Calculated properties

At the rev-vdW-DF2 level, HCl adsorbed on Ru/Si-terminated CsCl-type RuSi(110) precovered with 3.1 Cl per nm² (0.97 nm² cell) (remark: an adsorbed state may be short-lived) shows a closest Cl(ads)–Ru(surf) contact of 2.64 Å and a Cl–H bond length in the adsorbate of 1.31 Å.